DFT results

Task: estimate the HISS result for O_i in a-InGaZnO4 (quench rate 3 K/ps) (at a site where it rests at charge 0 as a peroxide ion, with O bonded to Ga at 2.04 Å, Zn at 2.13 Å, In at 2.27 Å, and O bonded to In at 2.16 Å, In at 2.20 Å, Fermi level at the conduction band minimum, against ½O2) (remark: a learned potential made the glass; not checked against measurements, and a related check on crystals missed; a single hole may be bound too weakly; one site in one model).
Answer: E_f (q = -1) 0.12 eV

Q: What does HISS give for the cobalt interstitial in alpha-Al2O3 (R-3c, no. 167) (spin magnetic moments of 0 and 1 μB in charge states -1 and -2, respectively) (remark: this method missed its lab check)?
A: The (-/2-) CTL above the VBM is 8.51 eV and the (-/2-) CTL below the CBM is 0.94 eV.

Q: What does RPBE//r2SCAN+rVV10 give for the reaction O-AlMe(OiPr)* + H → O-Al(OiPr)(CH2)* + H2 (hydrogen abstraction by a radical; following O-H* + AlMe2(OiPr) → O-AlMe(OiPr)* + CH4; the grafted Al is bonded to one O and one OH of the surface) on α-cristobalite SiO2(101) with 4.9 single Si-OH groups per nm² (periodic surface cell, 1.63 nm²) (remark: not checked against measurements)?
A: The energy of adsorption before reaction, with negative values for bound states is 0.08 eV, the net reaction energy including product desorption, from separated reactants to separated products is -0.17 eV, the energy change from separated reactants to products still adsorbed on the surface is -0.15 eV and the desorption energy of the gaseous product is -0.02 eV.

Task: estimate the rev-vdW-DF2//r2SCAN+rVV10 result for CF3COOH/hydroxylated m-HfO2(-111), OH density 2.3 nm⁻² terminal and 2.3 nm⁻² bridging (coverage 0.76 per nm², reacted: split into C2O2F3 (on Hf) and H (on O), 1 O-H bond opened) (remark: not checked against measurements; other products may be lower).
Answer: reactive adsorption energy from the gas (negative if exothermic) -2.33 eV

Task: estimate the r2SCAN+rVV10 result for the reaction 1/2 S2(g) → S(surface) on initially clean Mo(100) after adsorption of 1.3 S atoms per nm² (0.79 nm^2 surface supercell) (remark: this method missed its lab check; a rebuilt layer, which a real surface needn't reach; r2SCAN+rVV10's magnetism here may be an artefact).
Answer: mean energy change of the reaction on going from zero to this coverage -4.41 eV

Q: What does r2SCAN on HSE06 geometries give for the hafnium interstitial in c-Si (charge 0, spin 1, about C3v symmetry, nucleus: Si with 4 Si at 2.31 to 2.46 Å and 1 Hf at 2.52 Å, 2.52 Å from the atom with the most spin, mean of 3 alike) (remark: the ground state is unsure; sensitive to the k-mesh)?
A: The net unpaired spin inside the atomic Voronoi polyhedron is 0.047 electrons.

Q: What does r2SCAN+rVV10 give for the reaction O-H* + MoO2Cl2 → O-MoO2Cl* + HCl at a full inhibitor layer of 3-hexyne (bound by hexyne + H* → C6H11*; 2.7 per nm²), less one molecule per cell, on amorphous TiO2 surface bearing 4.1 OH groups per nm² (simulation cell cross-section 1.46 nm²) (remark: not checked against measurements; an unconfirmed saddle; one patch of a glass that a learned potential made)?
A: The ΔE_TS (vs. separated reactants) is -0.89 eV, the E_TS − E_IS, with the adsorbed state as initial state (IS) is 0.14 eV and the change in transition-state energy due to the inhibitor (inhibited − uninhibited, most favorable site on each) is -0.02 eV.

Q: What does optB88-vdW//rev-vdW-DF2 give for N2 adsorbed on Ru(0001) precovered with 1.9 (EtCp) per nm² (1.59 nm² cell) (remark: the same calculation in rev-vdW-DF2 missed its lab check on clean surfaces)?
A: The surface binding energy of the adsorbate, E_b (negative if bound) is -0.86 eV.